First-principles data

When hexagonal CrAl$_5$ (P6$_3$22) is calculated with LDA (VWN), the average DOS within approximately ±0.4 eV of the Fermi level is 0.297 states/eV per atom.
When orthorhombic MnNi (Pmmn) is calculated with DFT (r2SCAN), the average DOS within approximately ±0.4 eV of the Fermi level is 1.391 states/eV per atom and the highest Γ-point phonon frequency of the simulation cell is 334.9 cm^-1.
When tetragonal Ba$_2$Sr$_2$Zn$_4$Si$_3$Ge (I4mm) is calculated with DFT-PBEsol (remark: doubtful), the average DOS within approximately ±0.4 eV of the Fermi level is 0.204 states/eV per atom.
We ran optB88-vdW on rhombohedral Ni$_3$Se$_5$O (R3) and found that its average DOS within approximately ±0.4 eV of the Fermi level is 0.564 states/eV per atom.
We ran optB88-vdW on Nb5W (C2/m) and found that its average DOS within approximately ±0.4 eV of the Fermi level is 1.228 states/eV per atom.
We ran DFT (LDA) on In2GaNSb2 (P-4m2) and found that its average DOS within approximately ±0.4 eV of the Fermi level is 0.262 states/eV per atom.
We ran LDA+SOC on trigonal Sn$_2$CrMoS$_8$ (P3m1) (remark: not the ground state) and found that its average DOS within approximately ±0.4 eV of the Fermi level is 0.256 states/eV per atom, its maximum site-projected spin moment is 0.233 μB and its maximum absolute site-resolved orbital moment m$_{orb}$ is 0.002 μB.
When hexagonal HfZr$_2$N$_3$ (P$\bar{6}$m2) is calculated with DFT-PBEsol, the average DOS within approximately ±0.4 eV of the Fermi level is 0.259 states/eV per atom, the polycrystalline shear modulus in the Voigt-Reuss-Hill approximation is 161.9 GPa, the polycrystalline Young's modulus (Hill) is 404.5 GPa, the c$_{11}$ is 516.2 GPa, the c$_{12}$ is 149.8 GPa and the c$_{13}$ is 134.9 GPa.
When tetragonal Ca$_2$LaAlO (P4/mmm) is calculated with TM, the average DOS within approximately ±0.4 eV of the Fermi level is 0.341 states/eV per atom.
We ran HSEsol+SOC on Hf2ZrTi3N6 (C2/m) (at 12 GPa) and found that its average DOS within approximately ±0.4 eV of the Fermi level is 0.292 states/eV per atom.
We ran DFT-PBEsol on MnFe2In3 (Cmmm) and found that its average DOS within approximately ±0.4 eV of the Fermi level is 0.713 states/eV per atom, its polycrystalline shear modulus in the Voigt-Reuss-Hill approximation is 48.36 GPa, its polycrystalline Young's modulus (Hill) is 126.7 GPa, its highest Γ-point phonon frequency of the simulation cell is 229.1 cm^-1, its maximum site-projected spin moment is 3.211 μB and its isotropic Poisson ratio (VRH) is 0.310.
When cubic SrYAl$_4$ (F$\bar{4}$3m) is calculated with r2SCAN+D3(BJ), the average DOS within approximately ±0.4 eV of the Fermi level is 0.497 states/eV per atom.
In the lab, unstrained PtMn (P4/mmm) shows an ordered moment of 4.3 μB (for Mn, neutron diffraction). We ran DFT (r2SCAN) on tetragonal PtMn (P4/mmm) (ε$_{biax}$ = +0.75% in the (110) plane) and found that its average DOS within approximately ±0.4 eV of the Fermi level is 0.343 states/eV per atom, its highest Γ-point phonon frequency of the simulation cell is 220.0 cm^-1, its maximum site-projected spin moment is 4.120 μB, its E$_{strained}$ − E$_{unstrained}$ is 1.320 meV/atom and its avg. in-plane stress (+ = tension) is 1.899 GPa.
We ran DFT (r2SCAN) on hexagonal TiZr$_3$Nb$_2$N$_6$ (P$\bar{6}$m2) and found that its average DOS within approximately ±0.4 eV of the Fermi level is 0.383 states/eV per atom.
When tetragonal In$_2$BiSb (P4mm) is calculated with WC, the average DOS within approximately ±0.4 eV of the Fermi level is 0.357 states/eV per atom.
When Nb5WC3N3 (P3m1) is calculated with DFT-PBEsol, the average DOS within approximately ±0.4 eV of the Fermi level is 0.356 states/eV per atom, the polycrystalline shear modulus in the Voigt-Reuss-Hill approximation is 191.2 GPa, the polycrystalline Young's modulus (Hill) is 482.4 GPa, the c$_{11}$ is 616.6 GPa, the c$_{12}$ is 207.2 GPa and the c$_{13}$ is 178.5 GPa.
We ran r2SCAN+D3(BJ) on monoclinic YAl$_3$Hf$_2$N$_4$ (Cm) and found that its average DOS within approximately ±0.4 eV of the Fermi level is 0.294 states/eV per atom and its highest Γ-point phonon frequency of the simulation cell is 604.8 cm^-1.
When monoclinic Pd$_2$GaAl$_2$ (C2/m) is calculated with DFT (r2SCAN), the average DOS within approximately ±0.4 eV of the Fermi level is 0.226 states/eV per atom.
We ran DFT (LDA) on tetragonal Zr$_8$Ni$_3$Ge (P422) (in the unit cell of Zr$_8$Si$_3$Ge) and found that its average DOS within approximately ±0.4 eV of the Fermi level is 1.334 states/eV per atom.
When monoclinic ordered Zr$_{0.5}$Ti$_{0.5}$V$_5$ (C2/m) is calculated with WC, the average DOS within approximately ±0.4 eV of the Fermi level is 1.642 states/eV per atom.
We ran HSE06+D3(BJ) on PtSSe (P3m1) (at 4 GPa) and found that its average DOS within approximately ±0.4 eV of the Fermi level is 0.143 states/eV per atom.
When orthorhombic ScAlB$_4$ (Pmmm) is calculated with DFT (LDA), the average DOS within approximately ±0.4 eV of the Fermi level is 0.210 states/eV per atom and the alloy formation enthalpy from the P6/mmm parent compounds ScB$_2$ and AlB$_2$ is -21.19 meV/atom.
We ran DFT-PBEsol on monoclinic Ag$_2$Au$_2$Al (C2/m) and found that its average DOS within approximately ±0.4 eV of the Fermi level is 0.265 states/eV per atom and its highest Γ-point phonon frequency of the simulation cell is 219.5 cm^-1.
When monoclinic NbPtPd$_4$ (P2/m) is calculated with DFT (r2SCAN), the average DOS within approximately ±0.4 eV of the Fermi level is 0.647 states/eV per atom.
We ran N12 on YNi (P21/m) and found that its average DOS within approximately ±0.4 eV of the Fermi level is 0.756 states/eV per atom.
We ran DFT (r2SCAN) on monoclinic ZrTiTa$_4$Mo$_6$ (C2/m) and found that its average DOS within approximately ±0.4 eV of the Fermi level is 1.010 states/eV per atom.
When MnPt2Ni9 (P-3m1) is calculated with PBEsol+SOC, the average DOS within approximately ±0.4 eV of the Fermi level is 1.364 states/eV per atom, the maximum site-projected spin moment is 3.458 μB and the maximum absolute site-resolved orbital moment m$_{orb}$ is 0.095 μB.
We ran DFT-PBEsol on trigonal Pb$_4$Zn$_2$Se$_5$Te (P$\bar{3}$m1) and found that its average DOS within approximately ±0.4 eV of the Fermi level is 0.087 states/eV per atom, its polycrystalline shear modulus in the Voigt-Reuss-Hill approximation is 22.31 GPa, its polycrystalline Young's modulus (Hill) is 59.38 GPa, its c$_{11}$ is 79.18 GPa, its c$_{12}$ is 47.94 GPa and its c$_{13}$ is 45.39 GPa.
When HfZrCo2Cd (C2) is calculated with BEEF-vdW, the average DOS within approximately ±0.4 eV of the Fermi level is 0.940 states/eV per atom.
When trigonal ordered PtSe$_{1.2}$Te$_{0.8}$ (P3m1) (+2.25% uniaxial strain parallel to [11$\bar{2}$0]) is calculated with HSE06+D3(BJ), the average DOS within approximately ±0.4 eV of the Fermi level is 0.240 states/eV per atom, the E$_{strained}$ − E$_{unstrained}$ is 4.551 meV/atom and the σ (uniaxial, tension positive) is 3.268 GPa.
When monoclinic Nb$_2$Co$_2$NiAl (P2/m) is calculated with DFT (r2SCAN), the average DOS within approximately ±0.4 eV of the Fermi level is 0.807 states/eV per atom and the highest Γ-point phonon frequency of the simulation cell is 416.9 cm^-1.
We ran WC on TiTa4Mo (P-1) and found that its average DOS within approximately ±0.4 eV of the Fermi level is 1.253 states/eV per atom.